DFT results

hexagonal Hf₅NiSn₃ (space group P6₃/mcm, No. 193), r2SCAN structure / r2SCAN + Boltzmann transport with a constant mean free path (remark: not checked against measurements) / three-axis average of the transverse orbital MR at a field-mean free path product of 100 T nm: 4.6 % / three-axis average of the transverse orbital MR at a field-mean free path product of 1000 T nm: 99 % / ordinary (orbital) longitudinal magnetoresistance averaged over three axes at a field–mean-free-path product of 100 T nm: 2.7 % / ordinary (orbital) longitudinal magnetoresistance averaged over three axes at a field–mean-free-path product of 1000 T nm: 40 %
hexagonal Ti₅CuSb₃ (space group P6₃/mcm, No. 193), r2SCAN structure / PBEsol + Boltzmann transport with a constant mean free path (remark: not checked against measurements) / three-axis average of the transverse orbital MR at a field-mean free path product of 100 T nm: 2.9 % / three-axis average of the transverse orbital MR at a field-mean free path product of 1000 T nm: 59 % / ordinary (orbital) longitudinal magnetoresistance averaged over three axes at a field–mean-free-path product of 100 T nm: 1.3 % / ordinary (orbital) longitudinal magnetoresistance averaged over three axes at a field–mean-free-path product of 1000 T nm: 22 %
triclinic Rh₃Ga₅ (space group P1̄, No. 2), r2SCAN structure, axes a < b < c / r2SCAN + Boltzmann transport with a constant mean free path (remark: not checked against measurements) / three-axis average of the transverse orbital MR at a field-mean free path product of 100 T nm: 2.4 % / three-axis average of the transverse orbital MR at a field-mean free path product of 1000 T nm: 73 % / ordinary (orbital) longitudinal magnetoresistance averaged over three axes at a field–mean-free-path product of 100 T nm: 0.87 % / ordinary (orbital) longitudinal magnetoresistance averaged over three axes at a field–mean-free-path product of 1000 T nm: 18 %
orthorhombic IrGe (space group Pnma, No. 62), r2SCAN structure, axes b < a < c / HSE06 + Boltzmann transport with a constant mean free path (remark: not checked against measurements) / three-axis average of the transverse orbital MR at a field-mean free path product of 100 T nm: 0.89 % / three-axis average of the transverse orbital MR at a field-mean free path product of 1000 T nm: 26 % / ordinary (orbital) longitudinal magnetoresistance averaged over three axes at a field–mean-free-path product of 100 T nm: 0.47 % / ordinary (orbital) longitudinal magnetoresistance averaged over three axes at a field–mean-free-path product of 1000 T nm: 14 %
NiAs-type CuSn, r2SCAN structure / r2SCAN with spin–orbit coupling + Boltzmann transport with a constant mean free path (remark: not checked against measurements) / three-axis average of the transverse orbital MR at a field-mean free path product of 100 T nm: 1.4 % / three-axis average of the transverse orbital MR at a field-mean free path product of 1000 T nm: 38 % / ordinary (orbital) longitudinal magnetoresistance averaged over three axes at a field–mean-free-path product of 100 T nm: 0.51 % / ordinary (orbital) longitudinal magnetoresistance averaged over three axes at a field–mean-free-path product of 1000 T nm: 13 %
4H-Ag (space group P6₃/mmc, No. 194), r2SCAN structure / PBEsol + Boltzmann transport with a constant mean free path (remark: not checked against measurements) / three-axis average of the transverse orbital MR at a field-mean free path product of 100 T nm: 0.48 % / three-axis average of the transverse orbital MR at a field-mean free path product of 1000 T nm: 9.6 % / ordinary (orbital) longitudinal magnetoresistance averaged over three axes at a field–mean-free-path product of 100 T nm: 0.053 % / ordinary (orbital) longitudinal magnetoresistance averaged over three axes at a field–mean-free-path product of 1000 T nm: 1.5 %
monoclinic Ca₂Ir₂Si (space group C2/c, No. 15), r2SCAN structure, axes b < c < a / PBEsol + Boltzmann transport with a constant mean free path (remark: not checked against measurements) / three-axis average of the transverse orbital MR at a field-mean free path product of 100 T nm: 1.7 % / three-axis average of the transverse orbital MR at a field-mean free path product of 1000 T nm: 47 % / ordinary (orbital) longitudinal magnetoresistance averaged over three axes at a field–mean-free-path product of 100 T nm: 0.92 % / ordinary (orbital) longitudinal magnetoresistance averaged over three axes at a field–mean-free-path product of 1000 T nm: 25 %
antiperovskite Sc3InC (space group Pm-3m), r2SCAN structure / HSE06 + Boltzmann transport with a constant mean free path (remark: not checked against measurements; its Fermi surface is small, so slight doping could change this greatly) / three-axis average of the transverse orbital MR at a field-mean free path product of 100 T nm: 5.0 % / three-axis average of the transverse orbital MR at a field-mean free path product of 1000 T nm: 210 % / ordinary (orbital) longitudinal magnetoresistance averaged over three axes at a field–mean-free-path product of 100 T nm: 1.2 % / ordinary (orbital) longitudinal magnetoresistance averaged over three axes at a field–mean-free-path product of 1000 T nm: 10 %
tetragonal Ta₂OsB₂ (space group P4/mnc, No. 128), r2SCAN structure / r2SCAN with spin–orbit coupling + Boltzmann transport with a constant mean free path (remark: not checked against measurements) / three-axis average of the transverse orbital MR at a field-mean free path product of 100 T nm: 2.8 % / three-axis average of the transverse orbital MR at a field-mean free path product of 1000 T nm: 80 % / ordinary (orbital) longitudinal magnetoresistance averaged over three axes at a field–mean-free-path product of 100 T nm: 1.1 % / ordinary (orbital) longitudinal magnetoresistance averaged over three axes at a field–mean-free-path product of 1000 T nm: 20 %
tetragonal LaZn₂Al₂ (space group I4/mmm, No. 139), r2SCAN structure / r2SCAN + Boltzmann transport with a constant mean free path (remark: not checked against measurements) / three-axis average of the transverse orbital MR at a field-mean free path product of 100 T nm: 1.6 % / three-axis average of the transverse orbital MR at a field-mean free path product of 1000 T nm: 41 % / ordinary (orbital) longitudinal magnetoresistance averaged over three axes at a field–mean-free-path product of 100 T nm: 0.97 % / ordinary (orbital) longitudinal magnetoresistance averaged over three axes at a field–mean-free-path product of 1000 T nm: 26 %
tetragonal Sc₃MgRu₂ (space group P4/mmm, No. 123), r2SCAN structure / r2SCAN with spin–orbit coupling + Boltzmann transport with a constant mean free path (remark: not checked against measurements) / three-axis average of the transverse orbital MR at a field-mean free path product of 100 T nm: 1.4 % / three-axis average of the transverse orbital MR at a field-mean free path product of 1000 T nm: 30 % / ordinary (orbital) longitudinal magnetoresistance averaged over three axes at a field–mean-free-path product of 100 T nm: 0.23 % / ordinary (orbital) longitudinal magnetoresistance averaged over three axes at a field–mean-free-path product of 1000 T nm: 4.9 %
orthorhombic RuSb (space group Pnma, No. 62), r2SCAN structure, axes b < a < c / PBEsol + Boltzmann transport with a constant mean free path (remark: not checked against measurements) / three-axis average of the transverse orbital MR at a field-mean free path product of 100 T nm: 1.4 % / three-axis average of the transverse orbital MR at a field-mean free path product of 1000 T nm: 33 % / ordinary (orbital) longitudinal magnetoresistance averaged over three axes at a field–mean-free-path product of 100 T nm: 0.66 % / ordinary (orbital) longitudinal magnetoresistance averaged over three axes at a field–mean-free-path product of 1000 T nm: 16 %
Nb₂SnC MAX phase (space group P6₃/mmc, No. 194), r2SCAN structure / r2SCAN with spin–orbit coupling + Boltzmann transport with a constant mean free path (remark: not checked against measurements) / three-axis average of the transverse orbital MR at a field-mean free path product of 100 T nm: 1.5 % / three-axis average of the transverse orbital MR at a field-mean free path product of 1000 T nm: 40 % / ordinary (orbital) longitudinal magnetoresistance averaged over three axes at a field–mean-free-path product of 100 T nm: 0.22 % / ordinary (orbital) longitudinal magnetoresistance averaged over three axes at a field–mean-free-path product of 1000 T nm: 5.8 %
cubic Li₂AuBi (space group F4̄3m, No. 216), r2SCAN structure / LAK + Boltzmann transport with a constant mean free path (remark: not checked against measurements; the lattice has imaginary phonons at 295 K in one or more functionals) / three-axis average of the transverse orbital MR at a field-mean free path product of 100 T nm: 3.8 % / three-axis average of the transverse orbital MR at a field-mean free path product of 1000 T nm: 110 % / ordinary (orbital) longitudinal magnetoresistance averaged over three axes at a field–mean-free-path product of 100 T nm: 4.1 % / ordinary (orbital) longitudinal magnetoresistance averaged over three axes at a field–mean-free-path product of 1000 T nm: 85 %
trigonal RhGe₄ (space group P3₁21, No. 152), r2SCAN structure / r2SCAN with spin–orbit coupling + Boltzmann transport with a constant mean free path (remark: not checked against measurements) / three-axis average of the transverse orbital MR at a field-mean free path product of 100 T nm: 2.0 % / three-axis average of the transverse orbital MR at a field-mean free path product of 1000 T nm: 77 % / ordinary (orbital) longitudinal magnetoresistance averaged over three axes at a field–mean-free-path product of 100 T nm: 1.3 % / ordinary (orbital) longitudinal magnetoresistance averaged over three axes at a field–mean-free-path product of 1000 T nm: 44 %
hexagonal LaPd₂In (space group P6₃/mmc, No. 194), r2SCAN structure / r2SCAN with spin–orbit coupling + Boltzmann transport with a constant mean free path (remark: not checked against measurements) / three-axis average of the transverse orbital MR at a field-mean free path product of 100 T nm: 3.0 % / three-axis average of the transverse orbital MR at a field-mean free path product of 1000 T nm: 65 % / ordinary (orbital) longitudinal magnetoresistance averaged over three axes at a field–mean-free-path product of 100 T nm: 1.2 % / ordinary (orbital) longitudinal magnetoresistance averaged over three axes at a field–mean-free-path product of 1000 T nm: 16 %
monoclinic SrAs₃ (space group C2/m, No. 12), r2SCAN structure, axes c < b < a / r2SCAN with spin–orbit coupling + Boltzmann transport with a constant mean free path (remark: not checked against measurements; without dispersion, so weakly bound layers or chains may lie too far apart; its Fermi surface is small, so slight doping could change this greatly) / three-axis average of the transverse orbital MR at a field-mean free path product of 100 T nm: 6.9 % / three-axis average of the transverse orbital MR at a field-mean free path product of 1000 T nm: 260 % / ordinary (orbital) longitudinal magnetoresistance averaged over three axes at a field–mean-free-path product of 100 T nm: 2.8 % / ordinary (orbital) longitudinal magnetoresistance averaged over three axes at a field–mean-free-path product of 1000 T nm: 28 %
cubic Sc₂Pd (space group Fd3̄m, No. 227), r2SCAN structure / HSE06 + Boltzmann transport with a constant mean free path (remark: not checked against measurements; it has a gap, or nearly one, in some functional, so may be no metal) / three-axis average of the transverse orbital MR at a field-mean free path product of 100 T nm: 1.7 % / three-axis average of the transverse orbital MR at a field-mean free path product of 1000 T nm: 38 % / ordinary (orbital) longitudinal magnetoresistance averaged over three axes at a field–mean-free-path product of 100 T nm: 0.94 % / ordinary (orbital) longitudinal magnetoresistance averaged over three axes at a field–mean-free-path product of 1000 T nm: 16 %
CdPd3O4 (space group Pm-3n), r2SCAN structure / r2SCAN + Boltzmann transport with a constant mean free path (remark: not checked against measurements; it has a gap, or nearly one, in some functional, so may be no metal) / three-axis average of the transverse orbital MR at a field-mean free path product of 100 T nm: 4.1 % / three-axis average of the transverse orbital MR at a field-mean free path product of 1000 T nm: 140 % / ordinary (orbital) longitudinal magnetoresistance averaged over three axes at a field–mean-free-path product of 100 T nm: 1.4 % / ordinary (orbital) longitudinal magnetoresistance averaged over three axes at a field–mean-free-path product of 1000 T nm: 20 %
Au₃Zn (R2), r2SCAN structure, axes c < b < a / LAK + Boltzmann transport with a constant mean free path (remark: not checked against measurements) / three-axis average of the transverse orbital MR at a field-mean free path product of 100 T nm: 7.0 % / three-axis average of the transverse orbital MR at a field-mean free path product of 1000 T nm: 120 % / ordinary (orbital) longitudinal magnetoresistance averaged over three axes at a field–mean-free-path product of 100 T nm: 3.6 % / ordinary (orbital) longitudinal magnetoresistance averaged over three axes at a field–mean-free-path product of 1000 T nm: 47 %
orthorhombic SrNi₂P₄ (space group Fddd, No. 70), r2SCAN structure, axes a < b < c / HSE06 + Boltzmann transport with a constant mean free path (remark: not checked against measurements) / three-axis average of the transverse orbital MR at a field-mean free path product of 100 T nm: 1.8 % / three-axis average of the transverse orbital MR at a field-mean free path product of 1000 T nm: 56 % / ordinary (orbital) longitudinal magnetoresistance averaged over three axes at a field–mean-free-path product of 100 T nm: 0.61 % / ordinary (orbital) longitudinal magnetoresistance averaged over three axes at a field–mean-free-path product of 1000 T nm: 18 %
orthorhombic YPdZn (space group Pnma, No. 62), r2SCAN structure, axes b < a < c / r2SCAN with spin–orbit coupling + Boltzmann transport with a constant mean free path (remark: not checked against measurements) / three-axis average of the transverse orbital MR at a field-mean free path product of 100 T nm: 2.7 % / three-axis average of the transverse orbital MR at a field-mean free path product of 1000 T nm: 63 % / ordinary (orbital) longitudinal magnetoresistance averaged over three axes at a field–mean-free-path product of 100 T nm: 0.81 % / ordinary (orbital) longitudinal magnetoresistance averaged over three axes at a field–mean-free-path product of 1000 T nm: 16 %
gamma-TiCu (space group P4/nmm, No. 129), r2SCAN structure / r2SCAN + Boltzmann transport with a constant mean free path (remark: not checked against measurements) / three-axis average of the transverse orbital MR at a field-mean free path product of 100 T nm: 0.52 % / three-axis average of the transverse orbital MR at a field-mean free path product of 1000 T nm: 21 % / ordinary (orbital) longitudinal magnetoresistance averaged over three axes at a field–mean-free-path product of 100 T nm: 0.24 % / ordinary (orbital) longitudinal magnetoresistance averaged over three axes at a field–mean-free-path product of 1000 T nm: 7.6 %
monoclinic CaCu₂Sn₂ (space group C2/m, No. 12), r2SCAN structure, axes b < c < a / PBEsol + Boltzmann transport with a constant mean free path (remark: not checked against measurements) / three-axis average of the transverse orbital MR at a field-mean free path product of 100 T nm: 1.2 % / three-axis average of the transverse orbital MR at a field-mean free path product of 1000 T nm: 34 % / ordinary (orbital) longitudinal magnetoresistance averaged over three axes at a field–mean-free-path product of 100 T nm: 0.51 % / ordinary (orbital) longitudinal magnetoresistance averaged over three axes at a field–mean-free-path product of 1000 T nm: 15 %
Ba2Pd5Ge4 (space group Cmce), r2SCAN structure, axes c < a < b / LAK + Boltzmann transport with a constant mean free path (remark: not checked against measurements) / three-axis average of the transverse orbital MR at a field-mean free path product of 100 T nm: 3.9 % / three-axis average of the transverse orbital MR at a field-mean free path product of 1000 T nm: 72 % / ordinary (orbital) longitudinal magnetoresistance averaged over three axes at a field–mean-free-path product of 100 T nm: 1.5 % / ordinary (orbital) longitudinal magnetoresistance averaged over three axes at a field–mean-free-path product of 1000 T nm: 20 %
orthorhombic YPb₂ (space group Cmcm, No. 63), r2SCAN structure, axes c < a < b / HSE06 + Boltzmann transport with a constant mean free path (remark: not checked against measurements) / three-axis average of the transverse orbital MR at a field-mean free path product of 100 T nm: 2.9 % / three-axis average of the transverse orbital MR at a field-mean free path product of 1000 T nm: 60 % / ordinary (orbital) longitudinal magnetoresistance averaged over three axes at a field–mean-free-path product of 100 T nm: 1.5 % / ordinary (orbital) longitudinal magnetoresistance averaged over three axes at a field–mean-free-path product of 1000 T nm: 28 %
tetragonal Ta₂CrB₂ (space group P4/mbm, No. 127), r2SCAN structure / LAK + Boltzmann transport with a constant mean free path (remark: not checked against measurements) / three-axis average of the transverse orbital MR at a field-mean free path product of 100 T nm: 2.4 % / three-axis average of the transverse orbital MR at a field-mean free path product of 1000 T nm: 74 % / ordinary (orbital) longitudinal magnetoresistance averaged over three axes at a field–mean-free-path product of 100 T nm: 1.1 % / ordinary (orbital) longitudinal magnetoresistance averaged over three axes at a field–mean-free-path product of 1000 T nm: 16 %
orthorhombic Re₃B (space group Cmcm, No. 63), r2SCAN structure, axes a < c < b / PBEsol + Boltzmann transport with a constant mean free path (remark: not checked against measurements) / three-axis average of the transverse orbital MR at a field-mean free path product of 100 T nm: 2.2 % / three-axis average of the transverse orbital MR at a field-mean free path product of 1000 T nm: 39 % / ordinary (orbital) longitudinal magnetoresistance averaged over three axes at a field–mean-free-path product of 100 T nm: 1.2 % / ordinary (orbital) longitudinal magnetoresistance averaged over three axes at a field–mean-free-path product of 1000 T nm: 17 %
Lu4C7 (space group P21/c), r2SCAN structure, axes a < c < b / PBEsol + Boltzmann transport with a constant mean free path (remark: not checked against measurements; its Fermi surface is small, so slight doping could change this greatly; it has a gap, or nearly one, in some functional, so may be no metal) / three-axis average of the transverse orbital MR at a field-mean free path product of 100 T nm: 1.2 % / three-axis average of the transverse orbital MR at a field-mean free path product of 1000 T nm: 74 % / ordinary (orbital) longitudinal magnetoresistance averaged over three axes at a field–mean-free-path product of 100 T nm: 0.25 % / ordinary (orbital) longitudinal magnetoresistance averaged over three axes at a field–mean-free-path product of 1000 T nm: 2.4 %
hexagonal Zr₅Sb₃As (space group P6₃/mcm, No. 193), r2SCAN structure / r2SCAN + Boltzmann transport with a constant mean free path (remark: not checked against measurements) / three-axis average of the transverse orbital MR at a field-mean free path product of 100 T nm: 4.9 % / three-axis average of the transverse orbital MR at a field-mean free path product of 1000 T nm: 96 % / ordinary (orbital) longitudinal magnetoresistance averaged over three axes at a field–mean-free-path product of 100 T nm: 3.0 % / ordinary (orbital) longitudinal magnetoresistance averaged over three axes at a field–mean-free-path product of 1000 T nm: 35 %
orthorhombic LiSr₂Ge₃ (space group Pnnm, No. 58), r2SCAN structure, axes c < a < b / r2SCAN + Boltzmann transport with a constant mean free path (remark: not checked against measurements) / three-axis average of the transverse orbital MR at a field-mean free path product of 100 T nm: 1.6 % / three-axis average of the transverse orbital MR at a field-mean free path product of 1000 T nm: 79 % / ordinary (orbital) longitudinal magnetoresistance averaged over three axes at a field–mean-free-path product of 100 T nm: 0.91 % / ordinary (orbital) longitudinal magnetoresistance averaged over three axes at a field–mean-free-path product of 1000 T nm: 20 %
rhombohedral AgSbTe₂, r2SCAN structure / r2SCAN + Boltzmann transport with a constant mean free path (remark: not checked against measurements; without dispersion, so weakly bound layers or chains may lie too far apart; the lattice has imaginary phonons at 295 K in one or more functionals) / three-axis average of the transverse orbital MR at a field-mean free path product of 100 T nm: 4.0 % / three-axis average of the transverse orbital MR at a field-mean free path product of 1000 T nm: 200 % / ordinary (orbital) longitudinal magnetoresistance averaged over three axes at a field–mean-free-path product of 100 T nm: 1.9 % / ordinary (orbital) longitudinal magnetoresistance averaged over three axes at a field–mean-free-path product of 1000 T nm: 42 %